Computed values

PET-MAD-S 1.6+D3(BJ) (machine-learned potential) run on Bi3SbSe3Te3 (R3m, no. 160) finished: compression modulus = 33 GPa
r²SCAN run on RhCu5Al2 intermetallic (R-3m, no. 166) finished: E_f = -0.25 eV/atom
GGA-PBE run on NbFeSb (niobium iron antimonide) (F-43m, no. 216) (remark: without LO-TO splitting) finished: highest-frequency Γ mode without LO–TO splitting = 256 cm⁻¹
SCAN run on S (P3221), at 1.5 GPa finished: calculated Eg = 1.74 eV [observed: S (Fddd) at ambient pressure: band gap = 2.6 eV (300 K)]
TPSS run on ScGe2SbS5, sheet, -1% biaxial strain in its plane (remark: doubtful) finished: electron affinity χ = 5.52 eV
DFT-LDA run on PtCoO2 (R-3m), -2.25% biaxial strain in the (0001) plane (remark: doubtful) finished: electronic density of states near the Fermi level (within about 0.2 eV) = 0.229 states/eV per atom
r²SCAN run on HfMoSe4 (hafnium molybdenum selenide), atomically thin sheet finished: electronic density of states near the Fermi level (within about 0.2 eV) = 0.486 states/eV per atom
GGA-PBE run on Fe3RhN (iron rhodium nitride) (Pm-3m, no. 221), biaxially strained by +1.6% in the (111) plane, cell otherwise fixed (remark: doubtful) finished: elastic strain energy = 7.253 meV atom⁻¹, average in-plane stress (σxx + σyy)/2 (tensile > 0) = 6.277 GPa